| formula | symmetry | case | method | remark | activation energy of O's diffusion with 2% of its sites empty, in dynamics under a potential corrected by DFT [eV] |
|---|---|---|---|---|---|
| Zn$_{2}$La$_{2}$O$_{5}$ | Pnma | element: O, temperature: 1200, vacancies: 2 | PET-MAD corrected by r²SCAN+U, by classical dynamics | from a line fitted to a curved Arrhenius plot | 1.35 |
| infinite-layer FeSrO$_{2}$ | - | element: O, temperature: 1200, vacancies: 2 | PET-OMat corrected by r²SCAN+U, by classical dynamics | from a line fitted to a curved Arrhenius plot | 1.21 |
| YBi3O6 | I-42m | - | PET-MAD corrected by r²SCAN+U, by classical dynamics | from a line fitted to a curved Arrhenius plot | 1.05 |